According to r2SCAN+rVV10, Ca-doped monoclinic Hf0.5Zr0.5O2 (P21/c) with Ca on 6.25% of cation sites and charge-compensating vacancies on 3.12% of O sites (Hf15Zr15Ca2O62 SQS supercell, one configuration, matched to the polar phase's (001) plane at 0% biaxial strain, own lowest-energy orientation) (remark: not checked against measurements) has an average clamped static dielectric constant of 18.0, a clamped static out-of-plane κ for the long axis along the film normal and the 2-fold axis in the film plane of 15.4, a mean high-frequency relative permittivity of 4.62, a smallest principal component of the clamped static dielectric tensor of 15.1, an intermediate principal low-frequency dielectric constant at constant strain, ionic plus electronic of 19.3 and a highest principal static relative permittivity at constant strain of 19.5.
According to r2SCAN+rVV10 with PBEsol's Born charges and ε∞, SrZrO3 with the perovskite structure ((111) epilayer, in-plane strain +2%, space group P21/c, pseudocubic a ≤ b ≤ c, monodomain, strain clamped, T = 0 K) (remark: not checked against measurements) has a mean static dielectric constant ε_0 of 39.7, an out-of-plane static dielectric constant of 35.2, a static k-value in the a direction of 38.0, a static dielectric tensor component ε_bb of 38.0 and a static ε_r along c of 43.2.
According to DFT (PBEsol), the polar Pca2₁ phase of ZrO2 with 12.5 cat.% Ti ((111) film, ε_xx = ε_yy = +2%, single SQS cell (Zr28Ti4O64)) (remark: not checked against measurements) has an average clamped static dielectric constant of 37.9, a low-frequency dielectric constant along the growth direction at constant strain of 40.3, a mean high-frequency relative permittivity of 5.68, a static dielectric tensor component ε_11 at fixed strain, with 1 along the long axis a of 25.3, an ε_22(0), electronic plus ionic, at fixed strain of 40.8 and an ε_cc(0) at fixed strain, c being the polar axis of 47.7.
According to hybrid DFT (HSE06), Ti-doped tetragonal HfO2 (P42/nmc) with 18.8% of the cation sites substituted (stress-free, Hf26Ti6O64 SQS supercell, one configuration) (remark: the same calculation in r2SCAN+rVV10 missed its lab check; the tetragonal cell is distorted, and is tetragonal only on average; the cell is held, and may deform if free) has an average clamped static dielectric constant of 29.7, a smallest principal component of the clamped static dielectric tensor of 18.7, an intermediate principal low-frequency dielectric constant at constant strain, ionic plus electronic of 33.9 and a highest principal static relative permittivity at constant strain of 36.6.
At the DFT-LDA level, La:ZrO2, monoclinic P21/c, with La on 6.25% of cation sites, compensating V_O on 1.56% and uncompensated V_O on 3.12% of O sites (stress-free, Zr30La2O61 SQS supercell, one configuration) (remark: not checked against measurements; the gap is narrow, which makes responses unsure) shows an average clamped static dielectric constant of 22.2, a mean high-frequency relative permittivity of 6.91, a smallest principal component of the clamped static dielectric tensor of 17.8, an intermediate principal low-frequency dielectric constant at constant strain, ionic plus electronic of 22.7 and a highest principal static relative permittivity at constant strain of 26.0.
At the r2SCAN+rVV10 level, Ti-doped tetragonal Hf0.5Zr0.5O2 (P42/nmc) with 3.12% of the cation sites substituted (stress-free, Zr16Hf15TiO64 SQS supercell, one configuration) (remark: this method missed its lab check; functionals disagree widely) shows an average clamped static dielectric constant of 57.9, a smallest principal component of the clamped static dielectric tensor of 18.2, an intermediate principal low-frequency dielectric constant at constant strain, ionic plus electronic of 76.5 and a highest principal static relative permittivity at constant strain of 79.1.
At the DFT (r2SCAN) level, Al-doped polar orthorhombic Hf0.75Zr0.25O2 (Pca2₁) with Al on 12.5% of cation sites and charge-compensating vacancies on 3.12% of O sites (stress-free, Hf21Zr7Al4O62 SQS supercell, one configuration) shows an average clamped static dielectric constant of 25.7, a static dielectric tensor component ε_11 at fixed strain, with 1 along the long axis a of 19.6, an ε_22(0), electronic plus ionic, at fixed strain of 25.7 and an ε_cc(0) at fixed strain, c being the polar axis of 31.8.
At the DFT (PBEsol) level, perovskite SrTiO3 with 1 La for Sr and 1 Al for Ti in 4 formula units (lowest arrangement found, (111) film clamped to the lattice of SrRuO3, space group P1, pseudocubic axes a ≤ b ≤ c, single domain at 0 K and fixed strain) (remark: the same calculation in r2SCAN+rVV10 missed its lab check; functionals disagree on how polar it is; for one orientation of the dopants; the cell is polar, so this may be a frozen ferroelectric's response; omits the quantum motion that keeps real SrTiO3 non-polar) shows a mean static dielectric constant ε_0 of 131, an out-of-plane static dielectric constant of 112, a static k-value in the a direction of 167, a static dielectric tensor component ε_bb of 147 and a static ε_r along c of 78.7.
At the DFT (r2SCAN) level, polar orthorhombic (Pca21) ZrO2 with Er on 18.8% of the cation sites and compensating vacancies on 4.69% of the O sites (stress-free, one quasi-random Zr26Er6O61 cell) (remark: the polar phase is strongly distorted; a more distorted form of the stress-free polar phase is lower; linear only in small fields) shows an average clamped static dielectric constant of 29.0, a static dielectric tensor component ε_11 at fixed strain, with 1 along the long axis a of 22.8, an ε_22(0), electronic plus ionic, at fixed strain of 27.2 and an ε_cc(0) at fixed strain, c being the polar axis of 37.1.
According to DFT-LDA, rutile TiO2 with 1 Zr for Ti in 8 formula units ((110) film at +2% biaxial strain, space group Cm, the ideal rutile cell's axes a ≤ b, single domain at 0 K and fixed strain) (remark: the same calculation in r2SCAN+rVV10 missed its lab check; functionals disagree on how polar it is; for one orientation of the dopants; the cell is polar, so this may be a frozen ferroelectric's response; its symmetry isn't settled; undoped rutile TiO2 comes out much too soft) has a mean static dielectric constant ε_0 of 1070, an out-of-plane static dielectric constant of 89.4, a static k-value in the a direction of 461, a static dielectric tensor component ε_bb of 461 and a static ε_r along c of 2290.
According to DFT-LDA, perovskite SrTiO3:Ca (7 Ca_Sr per 8 f.u.) (one quasi-random cell, stress-free, space group Pm, pseudocubic axes a ≤ b ≤ c, single domain at 0 K and fixed strain) (remark: the same calculation in r2SCAN+rVV10 missed its lab check; functionals disagree over twofold along one direction; functionals disagree on how polar it is; the cell is polar, so this may be a frozen ferroelectric's response; omits the quantum motion that keeps real SrTiO3 non-polar) has a mean static dielectric constant ε_0 of 206, a static k-value in the a direction of 178, a static dielectric tensor component ε_bb of 257 and a static ε_r along c of 183.
According to r2SCAN+rVV10, Ba-doped monoclinic HfO2 (P21/c) with Ba on 3.12% of cation sites and charge-compensating vacancies on 1.56% of O sites (Hf31BaO63 SQS supercell, one configuration, matched to the polar phase's (111) plane at +3% biaxial strain, own lowest-energy orientation) (remark: not checked against measurements) has an average clamped static dielectric constant of 18.7, a static ε_zz at fixed strain, z along the film normal, the long axis at about 55° and the twofold axis at about 55° to z, and z within the obtuse angle of 19.3, a mean high-frequency relative permittivity of 4.67, a smallest principal component of the clamped static dielectric tensor of 15.4, an intermediate principal low-frequency dielectric constant at constant strain, ionic plus electronic of 19.6 and a highest principal static relative permittivity at constant strain of 21.0.
At the DFT (PBEsol) level, (Al, Nb) co-doped monoclinic HfO2 (P21/c) with 3.12% Al and 3.12% Nb on the cation sites (stress-free, Hf30AlNbO64 SQS supercell, one configuration) shows an average clamped static dielectric constant of 18.8, a smallest principal component of the clamped static dielectric tensor of 15.4, an intermediate principal low-frequency dielectric constant at constant strain, ionic plus electronic of 19.5 and a highest principal static relative permittivity at constant strain of 21.4.
According to r2SCAN+rVV10 with PBEsol's Born charges and ε∞, a (001) superlattice of anatase TiO2 and GeO2 (2 and 2 cation planes in turn, stress-free, space group P21/m, the ideal anatase cell's axes a ≤ b, single domain at 0 K and fixed strain) (remark: this method missed its lab check) has a mean static dielectric constant ε_0 of 19.9, an out-of-plane static relative permittivity of 12.8, a static k-value in the a direction of 19.9, a static dielectric tensor component ε_bb of 27.0 and a static ε_r along c of 12.8.
At the DFT (PBEsol) level, BaSnO3 with the perovskite structure ((001) film at +2% biaxial strain, space group Fmmm, pseudocubic axes a ≤ b, single domain at 0 K and fixed strain) (remark: not checked against measurements; its symmetry isn't settled; the gap is narrow, which makes responses unsure) shows a mean static dielectric constant ε_0 of 23.5, an out-of-plane static dielectric constant of 19.7, a static k-value in the a direction of 24.7, a static dielectric tensor component ε_bb of 26.0 and a static ε_r along c of 19.7.
According to DFT-LDA, polar o-ZrO2 co-doped on the cation sublattice with Mg (3.12%) and Mo (3.12%) (stress-free, Zr30MgMoO64 SQS supercell, one configuration) has an average clamped static dielectric constant of 25.7, a static dielectric tensor component ε_11 at fixed strain, with 1 along the long axis a of 22.2, an ε_22(0), electronic plus ionic, at fixed strain of 27.6 and an ε_cc(0) at fixed strain, c being the polar axis of 27.3.